HSE06 ΔSCF on r2SCAN+rVV10 geometries predicts that a Si atom (in Cl4HOSi2; bonded to 3 Cl and Si) of the adsorbed product of the step O-Si(SiCl3)Cl2* + H2O → O-Si(SiCl3)Cl(OH)* + HCl (earlier: Si2Cl6 binds at O-H and loses Cl as HCl; SiCl3 = trichlorosilyl) on amorphous InGaZnO4 with 6.9 OH per nm² (coverage 0.86 per nm²) (remark: not checked against measurements; one small patch, and a learned potential made the glass; the surface is metastable, as it has a lower form; the product may have lower forms) has a core-level Si 2p3/2 binding-energy shift (relative to Si bonded to 3 Cl and Si in gaseous Si2Cl6) of -1.36 eV.
harmonic transition-state theory on optB88-vdW//rev-vdW-DF2 gives the reaction CH3OH* → CH3O* + H* on Ir(111) (remark: the same calculation in rev-vdW-DF2 missed its lab check on barriers) a log10 of the forward rate constant in s⁻¹ (200 °C) of 6.6, a log10 of the forward rate constant in s⁻¹ (300 °C) of 7.6, a log10 of the forward rate constant in s⁻¹ (400 °C) of 8.3, a log10 of the backward rate constant in s⁻¹ (300 °C, per site at unit coverages) of 8.3 and a log10 of the reaction probability per collision from the gas (300 °C) of -2.9.
HSE06+D3(BJ)//r2SCAN+rVV10 predicts that a single W adatom on 1L-WS₂ (remark: the same calculation in r2SCAN+rVV10 missed its lab check on metal adatoms; the adatom is metastable, as it's lower once it enters or rearranges the surface) has an adsorption energy from the free atom (negative if bound) of -1.567 eV.
RPBE//r2SCAN+rVV10 gives the removal of one surface atom as MgCl2(g) on hydroxylated MgO(111) with 6.6 of its 13.1 bridging OH groups per nm² replaced by Cl (0.92 nm² surface cell) (remark: not checked against measurements; an upper bound) a removal energy (at the easiest site found, with any ligands taken from the surface) of 1.06 eV.
r2SCAN+rVV10//rev-vdW-DF2 gives cleavage of CH₂NC* into CH₂* and CN* on MnP-type RhSi(011) terminated by Si (axis convention b < a < c) (remark: not checked against measurements) a reaction energy (each species adsorbed separately) of 0.07 eV.
r2SCAN predicts that 3C-SiC (F-43m) containing 3.0×10²¹ cm⁻³ of substitutional As_Si (6.25% of the Si sublattice) (neutral dopants in a periodic supercell, undoped r2SCAN lattice parameters, without SOC) (remark: not checked against measurements) has a number of free electrons per dopant of 1.
harmonic transition-state theory on RPBE//rev-vdW-DF2 gives the reaction Ta(NH3)Br3* → Ta(NH2)Br3* + H* on N-terminated ε-TaN(10-11) a log10 of the forward rate constant in s⁻¹ (200 °C) of 3.7, a log10 of the forward rate constant in s⁻¹ (300 °C) of 5.2, a log10 of the forward rate constant in s⁻¹ (400 °C) of 6.3 and a log10 of the backward rate constant in s⁻¹ (300 °C, per site at unit coverages) of -3.3.
r2SCAN with HSE06 band edges gives a Mn dopant on a Si site in beta-silicon nitride (optimal growth conditions for doping, Mn at -0.65 eV and Si at -1.6 eV on a chemical-potential scale where the pure elements are 0) (remark: not checked against measurements) a formation energy with Fermi level at valence band top (charge +1) of 1.67 eV, a formation energy with Fermi level at valence band top (charge 0) of 2.82 eV, a formation energy with Fermi level at valence band top (charge -1) of 4.87 eV, a formation energy with Fermi level at valence band top (charge -2) of 8.15 eV and a formation energy with Fermi level in mid gap of 1.99 eV.
ωB97M-V//r2SCAN+rVV10 predicts that the etch step (*O)2ZrF2 + HF(g) → (*O)ZrF3···*OH (HF adding across the Zr-O back bond; once the site has reacted with 1 HF; Zr in place of the reacting Si atom; the site also has a dative bond to *OH) on hydroxylated α-cristobalite SiO₂(101) surface with a single-silanol density of 4.9 OH/nm² (1.63 nm² surface cell) (remark: not checked against measurements) has an adsorption energy before reaction (negative if bound) of -0.62 eV, a reaction energy (from the separated reactants to the product) of -0.73 eV and a reaction energy (from the separated reactants to the product, at the best site found) of -0.83 eV.
RPBE//r2SCAN+rVV10 gives a neutral As atom on P's site in H-covered 2×2 InP(001) surface (every dimer bearing a single H, lateral cell area of 1.39 nm²) (remark: r2SCAN+rVV10 missed its lab check) a segregation energy from the ninth atomic layer to the top atomic layer (a covered site) (negative if favourable) of 0.19 eV, a segregation energy from the ninth atomic layer to the top atomic layer (a threefold site next to one anion) (negative if favourable) of -0.21 eV, a segregation energy from the ninth atomic layer to the third atomic layer (negative if favourable) of -0.14 eV, a segregation energy from the ninth atomic layer to the fifth atomic layer (negative if favourable) of -0.01 eV and a segregation energy from the ninth atomic layer to the seventh atomic layer (negative if favourable) of -0.03 eV.
ωB97M-V//ωB97X-D3(BJ) (ωB97X-V for some structures) gives WF₆ + SiF₂ → W(SiF₃)F₅ (insertion, gas phase) a Eckart tunneling factor at the highest transition state (100 °C) of 1, a Eckart tunneling factor at the highest transition state (200 °C) of 1, a Eckart tunneling factor at the highest transition state (300 °C) of 1 and a Eckart tunneling factor at the highest transition state (400 °C) of 1.
r2SCAN gives Zr on Ge's site in zinc-blende GeSi (F-43m) (ordered model, neutral, Zr relaxed off the site) a displacement of Zr from the lattice site of 0.89 Å.
HISS gives an O vacancy near the interface of amorphous HfO2 on amorphous Al2O3 (3.1 Å into the amorphous Al2O3 from interface 2, at a site bonded to 3 Al) (remark: one site in one model; a metastable level in HSE06; the defect moves or rebonds away from this site; not converged with the cell's size; a lower structure may be missing; the same calculation in HSE06 missed its lab check) a transition level above valence band of amorphous HfO2 (+2/+1) of 5.01 eV.
r2SCAN+rVV10 predicts that methoxo(methyl)bis(methylcyclopentadienyl)hafnium adsorbed on a full inhibitor layer of ethanol (bound by EtOH → C2H5O* + ½ H2; 4.7 per nm²), less one molecule per cell, on bare Cu(111) slab (1.48 nm² supercell) (remark: not checked against measurements; the inhibitors move aside, over an unknown barrier) has a molecular adsorption energy (negative if bound) of -0.95 eV.
HSE06 (partly with r2SCAN force constants) + T-matrix gives a Mo dopant on a Si site in 4H-silicon carbide (P6₃mc, hexagonal) (4H polytype, quasi-cubic Si site, charge q = 0, spin moment 2 μB) (remark: not checked against measurements; leaves out scattering by the defect's spin or reorientation; from a small supercell, whose images affect the defect strongly) a resonant phonon-scattering frequency of 3.6 THz.
r2SCAN with HSE06 band edges predicts that a Ta dopant on an Al site in α-alumina (remark: spin-orbit coupling matters here, and is left out; less sure for a partly filled d or f shell; the host's gap may be too narrow) has a transition level above valence band (+2/+1) of 4.52 eV, a transition level below conduction band (+2/+1) of 3.59 eV, a transition level above valence band (+1/0) of 5.60 eV, a transition level below conduction band (+1/0) of 2.51 eV, a transition level above valence band (0/-1) of 6.85 eV and a transition level below conduction band (0/-1) of 1.26 eV.